Computed values

| formula | symmetry | case | method | surface energy γ [J m-2] |
|---|---|---|---|---|
| PtBi2 | Pbca | (010) surface, ending in Bi over Pt | r²SCAN+rVV10 | 0.88 |
| AgPtGaO4 | Imma | (110) surface, ending in half a plane of Ag over 2 O | DFT (r2SCAN) | 1.17 |
| ordered Cd₀.₈Zn₀.₂S(112̄0) surface | R3m | Cd₄ZnS₅-terminated, with Cd₄ZnS₅ beneath | DFT (r2SCAN) | 0.43 |
| Sr₂LaPtO₆(010) surface | P2₁/c | O-terminated, with O and Sr beneath | DFT (r2SCAN) | 1.10 |